[r2SCAN meta-GGA] monoclinic Ti3 W1 (No. 11): spin polarisation of the current, negative for the minority spin = 0.00 %, lowest plasma frequency of any direction = 2.93 eV, highest plasma frequency of any direction = 5.03 eV, resistivity times mean free path = 9.1 10⁻¹⁶ Ω m², resistivity times mean free path, along the best axis = 5.5 10⁻¹⁶ Ω m², resistivity times mean free path, along the worst axis = 15.5 10⁻¹⁶ Ω m²
[r2SCAN meta-GGA] Ti3CN2 (Immm): spin polarisation of the current, negative for the minority spin = 0.00 %, lowest plasma frequency of any direction = 5.44 eV, highest plasma frequency of any direction = 6.94 eV, resistivity times mean free path = 8.3 10⁻¹⁶ Ω m², resistivity times mean free path, along the best axis = 7.2 10⁻¹⁶ Ω m², resistivity times mean free path, along the worst axis = 10.2 10⁻¹⁶ Ω m²
[r2SCAN+rVV10] rhombohedral Bi1 Sn3 Te4 (No. 166): spin polarisation of the current, negative for the minority spin = 0.00 %, root-mean-square Fermi velocity = 7.06 10⁵ m/s, lowest plasma frequency of any direction = 3.34 eV, resistivity times mean free path = 18.2 10⁻¹⁶ Ω m², resistivity times mean free path, along the best axis = 15.1 10⁻¹⁶ Ω m², resistivity times mean free path, along the worst axis = 31.2 10⁻¹⁶ Ω m²
[r2SCAN meta-GGA] monoclinic In4 S8 Sb1 (No. 8): spin polarisation of the current, negative for the minority spin = 0.00 %, lowest plasma frequency of any direction = 0.07 eV, highest plasma frequency of any direction = 1.40 eV, resistivity times mean free path = 172.8 10⁻¹⁶ Ω m², resistivity times mean free path, along the best axis = 59.5 10⁻¹⁶ Ω m², root-mean-square Fermi velocity = 2.08 10⁵ m/s
[r2SCAN meta-GGA] trigonal Cu3 In2 (No. 164): spin polarisation of the current, negative for the minority spin = 0.00 %, lowest plasma frequency of any direction = 6.23 eV, highest plasma frequency of any direction = 7.16 eV, resistivity times mean free path = 11.9 10⁻¹⁶ Ω m², resistivity times mean free path, along the best axis = 11.0 10⁻¹⁶ Ω m², resistivity times mean free path, along the worst axis = 14.2 10⁻¹⁶ Ω m²
[r2SCAN+rVV10] rhombohedral Sb3 Se2 (No. 166): spin polarisation of the current, negative for the minority spin = 0.00 %, root-mean-square Fermi velocity = 5.53 10⁵ m/s, lowest plasma frequency of any direction = 4.12 eV, resistivity times mean free path = 17.1 10⁻¹⁶ Ω m², resistivity times mean free path, along the best axis = 16.7 10⁻¹⁶ Ω m², resistivity times mean free path, along the worst axis = 17.4 10⁻¹⁶ Ω m²
[r2SCAN meta-GGA] trigonal Cu2 Ga3 (No. 164): spin polarisation of the current, negative for the minority spin = 0.00 %, lowest plasma frequency of any direction = 7.44 eV, highest plasma frequency of any direction = 8.00 eV, resistivity times mean free path = 8.6 10⁻¹⁶ Ω m², resistivity times mean free path, along the best axis = 8.4 10⁻¹⁶ Ω m², resistivity times mean free path, along the worst axis = 9.2 10⁻¹⁶ Ω m²
[r2SCAN meta-GGA] monoclinic Hf2 Te1 (No. 12): spin polarisation of the current, negative for the minority spin = 0.00 %, lowest plasma frequency of any direction = 1.50 eV, highest plasma frequency of any direction = 2.88 eV, resistivity times mean free path = 32.3 10⁻¹⁶ Ω m², resistivity times mean free path, along the best axis = 19.5 10⁻¹⁶ Ω m², resistivity times mean free path, along the worst axis = 56.9 10⁻¹⁶ Ω m²
[r2SCAN+rVV10] orthorhombic Bi1 In2 Te3 (No. 71): spin polarisation of the current, negative for the minority spin = 0.00 %, root-mean-square Fermi velocity = 6.76 10⁵ m/s, lowest plasma frequency of any direction = 3.95 eV, resistivity times mean free path = 19.9 10⁻¹⁶ Ω m², resistivity times mean free path, along the best axis = 17.0 10⁻¹⁶ Ω m², resistivity times mean free path, along the worst axis = 22.0 10⁻¹⁶ Ω m²
[r2SCAN meta-GGA] MnP-type NiSi (Pnma): spin polarisation of the current, negative for the minority spin = 0.00 %, lowest plasma frequency of any direction = 5.06 eV, highest plasma frequency of any direction = 5.71 eV, resistivity times mean free path = 12.9 10⁻¹⁶ Ω m², resistivity times mean free path, along the best axis = 10.9 10⁻¹⁶ Ω m², resistivity times mean free path, along the worst axis = 15.2 10⁻¹⁶ Ω m²
[r2SCAN meta-GGA] trigonal O1 Ti3 (No. 163): spin polarisation of the current, negative for the minority spin = 0.00 %, lowest plasma frequency of any direction = 1.18 eV, highest plasma frequency of any direction = 2.01 eV, resistivity times mean free path = 36.0 10⁻¹⁶ Ω m², resistivity times mean free path, along the best axis = 22.7 10⁻¹⁶ Ω m², resistivity times mean free path, along the worst axis = 50.8 10⁻¹⁶ Ω m²
[r2SCAN meta-GGA] rhombohedral Ca1 Hf4 Se8 (No. 166): spin polarisation of the current, negative for the minority spin = 0.00 %, lowest plasma frequency of any direction = 1.23 eV, highest plasma frequency of any direction = 3.69 eV, resistivity times mean free path = 29.0 10⁻¹⁶ Ω m², resistivity times mean free path, along the best axis = 20.6 10⁻¹⁶ Ω m², resistivity times mean free path, along the worst axis = 162.7 10⁻¹⁶ Ω m²
[r2SCAN+rVV10] orthorhombic Co3 Sc2 Ta1 (No. 65): spin polarisation of the current, negative for the minority spin = 60 %, root-mean-square Fermi velocity = 4.86 10⁵ m/s, lowest plasma frequency of any direction = 2.85 eV, resistivity times mean free path = 18.8 10⁻¹⁶ Ω m², resistivity times mean free path, along the best axis = 14.7 10⁻¹⁶ Ω m², resistivity times mean free path, along the worst axis = 28.4 10⁻¹⁶ Ω m²
[r2SCAN+rVV10] Co2Ga2Ge (P-3m1): spin polarisation of the current, negative for the minority spin = 0.00 %, root-mean-square Fermi velocity = 4.37 10⁵ m/s, lowest plasma frequency of any direction = 3.81 eV, resistivity times mean free path = 10.0 10⁻¹⁶ Ω m², resistivity times mean free path, along the best axis = 8.5 10⁻¹⁶ Ω m², resistivity times mean free path, along the worst axis = 15.6 10⁻¹⁶ Ω m²
[r2SCAN+rVV10] KCo2As2 (I4/mmm): spin polarisation of the current, negative for the minority spin = 0.00 %, root-mean-square Fermi velocity = 4.60 10⁵ m/s, lowest plasma frequency of any direction = 1.53 eV, resistivity times mean free path = 23.0 10⁻¹⁶ Ω m², resistivity times mean free path, along the best axis = 16.6 10⁻¹⁶ Ω m², resistivity times mean free path, along the worst axis = 101.0 10⁻¹⁶ Ω m²
[r2SCAN meta-GGA] cubic In1 Pt1 Y4 (No. 216): spin polarisation of the current, negative for the minority spin = 0.00 %, lowest plasma frequency of any direction = 1.46 eV, highest plasma frequency of any direction = 1.46 eV, resistivity times mean free path = 39.6 10⁻¹⁶ Ω m², resistivity times mean free path, along the best axis = 39.6 10⁻¹⁶ Ω m², resistivity times mean free path, along the worst axis = 39.6 10⁻¹⁶ Ω m²
[r2SCAN meta-GGA] Hf2Te3 (R-3): spin polarisation of the current, negative for the minority spin = 0.00 %, lowest plasma frequency of any direction = 0.76 eV, highest plasma frequency of any direction = 3.19 eV, resistivity times mean free path = 32.2 10⁻¹⁶ Ω m², resistivity times mean free path, along the best axis = 22.3 10⁻¹⁶ Ω m², resistivity times mean free path, along the worst axis = 294.6 10⁻¹⁶ Ω m²
[r2SCAN meta-GGA] orthorhombic P3 Ti5 (No. 62): spin polarisation of the current, negative for the minority spin = 0.00 %, lowest plasma frequency of any direction = 1.66 eV, highest plasma frequency of any direction = 1.98 eV, resistivity times mean free path = 28.1 10⁻¹⁶ Ω m², resistivity times mean free path, along the best axis = 23.5 10⁻¹⁶ Ω m², resistivity times mean free path, along the worst axis = 35.7 10⁻¹⁶ Ω m²
[r2SCAN meta-GGA] ZrNb3C4 (R-3m): spin polarisation of the current, negative for the minority spin = 0.00 %, lowest plasma frequency of any direction = 5.27 eV, highest plasma frequency of any direction = 5.60 eV, resistivity times mean free path = 10.9 10⁻¹⁶ Ω m², resistivity times mean free path, along the best axis = 10.5 10⁻¹⁶ Ω m², resistivity times mean free path, along the worst axis = 11.7 10⁻¹⁶ Ω m²
[r2SCAN meta-GGA] TiO (P-62m): spin polarisation of the current, negative for the minority spin = 0.00 %, lowest plasma frequency of any direction = 1.89 eV, highest plasma frequency of any direction = 1.96 eV, resistivity times mean free path = 54.5 10⁻¹⁶ Ω m², resistivity times mean free path, along the best axis = 53.4 10⁻¹⁶ Ω m², resistivity times mean free path, along the worst axis = 57.0 10⁻¹⁶ Ω m²
[r2SCAN meta-GGA] monoclinic La1 Pd2 Si2 (No. 15): spin polarisation of the current, negative for the minority spin = 0.00 %, lowest plasma frequency of any direction = 2.59 eV, highest plasma frequency of any direction = 4.31 eV, resistivity times mean free path = 17.8 10⁻¹⁶ Ω m², resistivity times mean free path, along the best axis = 13.7 10⁻¹⁶ Ω m², resistivity times mean free path, along the worst axis = 27.2 10⁻¹⁶ Ω m²
[r2SCAN meta-GGA] trigonal N1 Ti6 (No. 162): spin polarisation of the current, negative for the minority spin = 0.00 %, lowest plasma frequency of any direction = 2.06 eV, highest plasma frequency of any direction = 2.58 eV, resistivity times mean free path = 21.0 10⁻¹⁶ Ω m², resistivity times mean free path, along the best axis = 15.4 10⁻¹⁶ Ω m², resistivity times mean free path, along the worst axis = 25.8 10⁻¹⁶ Ω m²
[r2SCAN meta-GGA] rhombohedral Hf5 N2 (No. 166): spin polarisation of the current, negative for the minority spin = 0.00 %, lowest plasma frequency of any direction = 3.35 eV, highest plasma frequency of any direction = 3.52 eV, resistivity times mean free path = 13.2 10⁻¹⁶ Ω m², resistivity times mean free path, along the best axis = 12.9 10⁻¹⁶ Ω m², resistivity times mean free path, along the worst axis = 14.0 10⁻¹⁶ Ω m²
[r2SCAN meta-GGA] monoclinic Al1 Ba2 (No. 12): spin polarisation of the current, negative for the minority spin = 0.00 %, lowest plasma frequency of any direction = 1.54 eV, highest plasma frequency of any direction = 2.26 eV, resistivity times mean free path = 32.0 10⁻¹⁶ Ω m², resistivity times mean free path, along the best axis = 21.8 10⁻¹⁶ Ω m², resistivity times mean free path, along the worst axis = 44.9 10⁻¹⁶ Ω m²
[r2SCAN meta-GGA] Y3Te2S2 (C2/m): spin polarisation of the current, negative for the minority spin = 0.00 %, lowest plasma frequency of any direction = 2.19 eV, highest plasma frequency of any direction = 3.69 eV, resistivity times mean free path = 36.7 10⁻¹⁶ Ω m², resistivity times mean free path, along the best axis = 22.8 10⁻¹⁶ Ω m², resistivity times mean free path, along the worst axis = 60.0 10⁻¹⁶ Ω m²
[r2SCAN meta-GGA] orthorhombic S1 Sb1 Sc2 (No. 62): spin polarisation of the current, negative for the minority spin = 0.00 %, lowest plasma frequency of any direction = 1.48 eV, highest plasma frequency of any direction = 2.55 eV, resistivity times mean free path = 35.0 10⁻¹⁶ Ω m², resistivity times mean free path, along the best axis = 26.3 10⁻¹⁶ Ω m², resistivity times mean free path, along the worst axis = 78.6 10⁻¹⁶ Ω m²
[r2SCAN meta-GGA] cubic Li1 Ru2 Si1 (No. 225): spin polarisation of the current, negative for the minority spin = 0.00 %, lowest plasma frequency of any direction = 8.69 eV, highest plasma frequency of any direction = 8.69 eV, resistivity times mean free path = 4.3 10⁻¹⁶ Ω m², resistivity times mean free path, along the best axis = 4.3 10⁻¹⁶ Ω m², resistivity times mean free path, along the worst axis = 4.3 10⁻¹⁶ Ω m²
[r2SCAN meta-GGA] AuGeTe (P213): spin polarisation of the current, negative for the minority spin = 0.00 %, lowest plasma frequency of any direction = 3.56 eV, highest plasma frequency of any direction = 3.56 eV, resistivity times mean free path = 21.8 10⁻¹⁶ Ω m², resistivity times mean free path, along the best axis = 21.8 10⁻¹⁶ Ω m², resistivity times mean free path, along the worst axis = 21.8 10⁻¹⁶ Ω m²
[r2SCAN meta-GGA] cubic Al1 Cu1 (No. 221): spin polarisation of the current, negative for the minority spin = 0.00 %, lowest plasma frequency of any direction = 7.30 eV, highest plasma frequency of any direction = 7.30 eV, resistivity times mean free path = 10.0 10⁻¹⁶ Ω m², resistivity times mean free path, along the best axis = 10.0 10⁻¹⁶ Ω m², resistivity times mean free path, along the worst axis = 10.0 10⁻¹⁶ Ω m²
[r2SCAN+rVV10] hexagonal B6 Nb2 V1 (No. 191): spin polarisation of the current, negative for the minority spin = 0.00 %, root-mean-square Fermi velocity = 6.62 10⁵ m/s, lowest plasma frequency of any direction = 6.12 eV, resistivity times mean free path = 7.6 10⁻¹⁶ Ω m², resistivity times mean free path, along the best axis = 6.9 10⁻¹⁶ Ω m², resistivity times mean free path, along the worst axis = 9.6 10⁻¹⁶ Ω m²
[r2SCAN meta-GGA] A15 Mo3Ir: spin polarisation of the current, negative for the minority spin = 0.00 %, lowest plasma frequency of any direction = 4.46 eV, highest plasma frequency of any direction = 4.46 eV, resistivity times mean free path = 9.0 10⁻¹⁶ Ω m², resistivity times mean free path, along the best axis = 9.0 10⁻¹⁶ Ω m², resistivity times mean free path, along the worst axis = 9.0 10⁻¹⁶ Ω m²
[r2SCAN meta-GGA] rock-salt HfN (No. 225): spin polarisation of the current, negative for the minority spin = 0.00 %, lowest plasma frequency of any direction = 9.34 eV, highest plasma frequency of any direction = 9.34 eV, resistivity times mean free path = 6.6 10⁻¹⁶ Ω m², resistivity times mean free path, along the best axis = 6.6 10⁻¹⁶ Ω m², resistivity times mean free path, along the worst axis = 6.6 10⁻¹⁶ Ω m²